Calculated properties

## Sc3CoAg2 in Cmmm, -1.2% biaxial strain in the (001) plane
HISS results
theoretical bandgap energy: 0.00 eV

## LuWO4 in Cmmm, same cell size and shape as ScWO4
PBEsol results
theoretical bandgap energy: 0.00 eV

## Zn3InAlSe6 in R3
PBEsol results
incompressibility: 43 GPa

## Y2HfN2S2 in I4/mmm
MACE-MPA-0 (machine-learned potential) results
Voigt–Reuss–Hill shear modulus: 70.22 GPa
VRH-averaged elastic modulus E: 178.5 GPa
C11: 262.5 GPa
C12: 79.77 GPa
C13: 53.52 GPa
C33: 272.2 GPa

## PuS in P63/mmc, started as wurtzite
r2SCAN results
magnetic moment per atom: 2.99 μB per atom

## Cs2Na3Br5 in C2/m
r2SCAN results
calculated density: 3.483 g/cm³
mean nearest-neighbour distance: 3.043 Å
unit cell dimension a: 16.05 Å
lattice parameter b: 4.644 Å
lattice parameter c: 11.44 Å
cell angle beta (conventional cell): 124.8 degrees

## Ir7In in Fm-3m
PBEsol results
lowest zone-center optical phonon frequency (negative if imaginary): 83.50 cm⁻¹

## MnFePtPd in Imm2
HSE06 results
remark: doubtful: it relaxed to a cell whose proportions differ from the given one's by over 8%
electronic DOS in a window of about ±0.4 eV centered on the Fermi energy: 0.432 states/eV per atom
largest atomic spin magnetic moment: 4.415 μB

## Sr4PdAg3 in R-3m
r2SCAN results
cell volume per atom: 28.5 Å^3/atom

## ScCu2Zn in Pm-3m
r2SCAN results
cell volume per atom: 14.7 Å^3/atom

## Cu2ZnSnSeTe3 in Ama2
HSE06 results
remark: doubtful: it includes the strain energy of another functional's geometry
formation energy from the elements: -0.38 eV per atom

## Ba5YC6 in C2/m
PBEsol results
cell volume per atom: 22.2 Å^3/atom

## Ba3GeAlSn2 in Imm2
HSE06 results
electronic DOS in a window of about ±0.2 eV centered on the Fermi energy: 0.441 states/eV per atom

## Cu2Bi in P6_3/mmc
r2SCAN results
cell volume per atom: 17.8 Å^3/atom

## RuNb2Cr2N5 in Imm2
r2SCAN results
electronic DOS in a window of about ±0.2 eV centered on the Fermi energy: 0.284 states/eV per atom
spin polarization around the Fermi energy: -8.01 %
largest atomic spin magnetic moment: 2.652 μB

## Cd3ZnSSe3 in P3m1, under uniaxial strain of +0.75% in the [1-100] direction
HSE06 results
average lateral strain: -0.255 %

## TaWSn2S8 in P3m1, same cell size and shape as TaWV2S8
r2SCAN+D3(BJ) results
electronic DOS in a window of about ±0.4 eV centered on the Fermi energy: 0.250 states/eV per atom
C11: 261.1 GPa
C12: 94.44 GPa
C33: 80.75 GPa
Poisson's ratio from the Hill-averaged bulk and shear moduli: 0.344

## FeCo2Se4 in C2/m
SevenNet-l3i5 (machine-learned potential) results
formation energy from the elements: -0.29 eV per atom

## Sc2H2FBr3 in P3m1, applied [11-20]–[0001] shear of +6.75%
BEEF-vdW results
theoretical minimum direct band gap: 2.991 eV

## BaAl2ZrO6 in P2_1/c, -2.4% (001) biaxial strain
HSE06@PBE results
theoretical bandgap energy: 5.70 eV

## W2FeB2 in P4/mbm, under uniaxial strain of +0.5% in the [001] direction
mBEEF results
electronic DOS in a window of about ±0.2 eV centered on the Fermi energy: 0.403 states/eV per atom
spin polarization around the Fermi energy: -17.76 %
largest atomic spin magnetic moment: 1.865 μB

## Ni5Si in Cmmm, -0.8% biaxial strain in the (001) plane
PBEsol results
magnetic moment per atom: 0.07 μB per atom

## W3ReS8 in P-6m2, +1.5% (0001) biaxial strain
r2SCAN+D3(BJ) results
theoretical bandgap energy: 0.00 eV

## CoGe2 in C2/m, +2% (001) biaxial strain
r2SCAN results
unit cell dimension a: 8.483 Å
lattice parameter b: 3.464 Å
lattice parameter c: 6.943 Å
calculated density: 7.757 g/cm³
mean nearest-neighbour distance: 2.417 Å
minimum first-shell distance around Co: 2.380 Å
observed: unstrained CoGe2 (face-centered orthorhombic): density = 7.5 g/cm³